First-principles data

RPBE//r²SCAN+rVV10 run on six-coordinate site of α-AlF3(01-12), reaction Al* + 3 F* + 3 Hacac(g) → Al vacancy + Al(acac)3(g) + 3 HF(g) at a top Al atom (originally bonded to 6 F), 1.92 nm^2 surface supercell (remark: r2SCAN+rVV10 missed its lab check on which materials etch) finished: overall reaction energy per atom removed = 3.11 eV
ωB97X-D3(BJ) run on ligand redistribution RuHCl3(g) + AlH3(g) → RuH2Cl2(g) + AlH2Cl(g) finished: Ru-H distance (new bond in the first product) = 1.54 Å, Ru-H Mayer bond order (new bond in the first product) = 0.95, Hirshfeld charge on the Ru in the first product = 0.44 e, Al-Cl distance (new bond in the second product) = 2.10 Å, Al-Cl Mayer bond order (new bond in the second product) = 1.18, Hirshfeld charge on the Al in the second product = 0.52 e
PBEsol run on fcc Ni, cobalt–vacancy pair (Co_{Ni}–V_{Ni}), most stable configuration on the diffusion path finished: local moment on the solute = 1.7 μB, change in the total moment from the defect = 0.7 μB
HSE06 run on a Ga vacancy near the interface of SiO2 on the polar faces of Al0.25Ga0.75N, 3.9 Å into the Al0.25Ga0.75N from interface 2, the N face, (000-1), of Al0.25Ga0.75N against SiO2, at a site bonded to 4 N (remark: one site in one model; the defect moves or rebonds away from this site; includes a wider rearrangement of the stack; not converged with the cell's size; this method missed its lab check) finished: transition level above valence band of Al0.25Ga0.75N (+4/+3) = 0.12 eV, transition level below conduction band of Al0.25Ga0.75N (+4/+3) = 3.60 eV, transition level above valence band of amorphous SiO2 (+4/+3) = 1.05 eV, transition level below conduction band of amorphous SiO2 (+4/+3) = 6.42 eV
ωB97M-V/SMD//B3LYP-D4 run on scission by HF(aq) with HCl(aq) of the Si–N bond in the Si(NHSiH3)(NH2)2-NH2 cluster model of SiN_x, extra explicit H2O: 3, etchant: 1 mol/L, preassociated, mechanism: associative (remark: this method missed its lab check) finished: Gibbs energy of the third transition state relative to the separated reactants (2 H transfers, 25 °C) = -75.4 kJ/mol, Gibbs energy of the fifth intermediate relative to the separated reactants (adduct, 25 °C) = -90.7 kJ/mol, Gibbs energy of the fourth transition state relative to the separated reactants (Si-F forms, 25 °C) = -73.9 kJ/mol, Gibbs energy of the sixth intermediate relative to the separated reactants (adduct, 25 °C) = -157.7 kJ/mol, Gibbs energy of the fifth transition state relative to the separated reactants (Si-N breaks, 25 °C) = -127.4 kJ/mol, Gibbs energy of the product complex relative to the separated reactants (25 °C) = -155.7 kJ/mol
rev-vdW-DF2 run on bare (001)-oriented monoclinic HfO2 surface, ordered monolayer of the thiol C11H22S (R-SH → RS* + H*, R = undec-10-enyl, H* on a surface anion), 2-molecule cell, 2.53 molecules/nm² (remark: includes a rearrangement of the surface) finished: number of gauche bonds in the tails = 0 per cell, mean number of bonds to the surface = 1 per molecule, mean bond length from the molecule's S to the surface's Hf = 2.49 Å
PBEsol run on 3-atom Mg cluster on TiN(111) terminated by a complete NH layer at the positions of the next N layer, lowest-energy isomer identified, without surface reaction (remark: the same calculation in r2SCAN+rVV10 missed its lab check; an idealized termination) finished: binding energy per atom against isolated adatoms (positive if bound) = 0.11 eV, energy to detach one atom as an isolated adatom = 0.16 eV, energy per atom relative to the bulk metal = 0.00 eV, binding energy per atom against free atoms (positive if bound) = 1.72 eV
PBEsol run on 3-atom Sn cluster on the bare ZrN(100) surface, not reacted with the substrate (remark: the same calculation in r2SCAN+rVV10 missed its lab check) finished: energy of the heaped or upright form less the flat-lying form = 0.59 eV
rev-vdW-DF2 on r²SCAN+rVV10 geometries run on Si4O5N2 (amorphous), reaction Si-O + H2 → Si-H + H-O of one molecule with one Si-O bond, one 1.69 Å Si-O bond singled out for a low TS, attacked Si center bearing 3 N and 1 O, outgoing O attached to 2 Si with its other bond 94° from the one that breaks (remark: barely checked against measurements; a learned potential made the glass; other bonds change too; probably about 0.2 eV too low, to judge by coupled cluster on molecules) finished: transition-state energy (relative to the free gas and the empty glass) = 1.51 eV, activation barrier (from the molecule's lowest state beside the bond) = 1.54 eV
r2SCAN run on rutile SnO2 (P42/mnm), Os on Sn's site, net spin 1 μB at charge +3 and 0 μB at charge +2 (remark: one charge would lose its carrier to a band; such values missed their lab check) finished: relaxation energy (charge +3, from the geometry of charge +2) = 0.58 eV, Huang Rhys factor (charge +3, from the geometry of charge +2) = 14, effective phonon energy (charge +3, along the +3/+2 configuration coordinate) = 29 meV, relaxation energy (charge +2, from the geometry of charge +3) = 0.65 eV, Huang Rhys factor (charge +2, from the geometry of charge +3) = 15, effective phonon energy (charge +2, along the +3/+2 configuration coordinate) = 31 meV
HSE06 run on 4H-SiC (P63mc), Nb on Si's site, 4H polytype, charge 0, spin 1/2, on the quasi-cubic site of Si, about C1 symmetry, nucleus: Si with 4 C at 1.85 to 1.89 Å, 3.16 Å from the atom with the most spin (remark: not fully relaxed; the isotropic part lacks core polarization) finished: isotropic ²⁹Si hyperfine coupling a = -47.9 MHz, axial ²⁹Si hyperfine coupling b (A∥ = a + 2b) = -2.36 MHz
LAK on r²SCAN geometries run on ZnO (P63mc) with Ta on 1.39% of the Zn sites (5.9×10²⁰ cm⁻³), periodic array of neutral dopants, at the undoped r2SCAN lattice, site symmetry 3m, no spin-orbit coupling (remark: not checked against measurements; another form is close in energy, and other methods may prefer it) finished: mean energy of the Ta d level in the conduction band (above the valence band edge) = 4.04 eV, bottom of the Ta d level in the conduction band (above the valence band edge) = 3.67 eV, top of the Ta d level in the conduction band (above the valence band edge) = 4.40 eV, filling of the Ta d level in the conduction band = 0.0 %, share on Ta of the Ta d level in the conduction band = 39 %